First-principles data

crystal; case; functional; remark; Gibbs energy barrier at 25 °C (largest rise from the reactants or any minimum reached first) [kJ/mol]; log10 of the Eyring rate per bond in s⁻¹ (25 °C, 1 mol/L of etchant)
the aqueous cleavage of the Si-N bond of Si(NH2)3-NH2 (a cluster model of silicon nitride) by F⁻; 1 further explicit water, etchant at 1 mol/L, associative path; ωB97M-V/C-PCM//B3LYP-D4; "this method missed its lab check; with so few waters the barrier may be far off; ωB97M-V's Si-N barriers are far below those from measured etch rates"; 71.1; 0.3